First-principles data

DD-r2SCANH gives MgIn$_{2}$GeN$_{4}$ in I-42m a calculated largest energy gap near the Fermi level of 2.335 eV and a calculated electronic gap between occupied and empty levels of 2.335 eV.

SG4 predicts that BaPt2P in I41/amd has a near-Fermi-level density of states (DOS, window half-width ≈ 0.4 eV) of 0.383 states/eV per atom.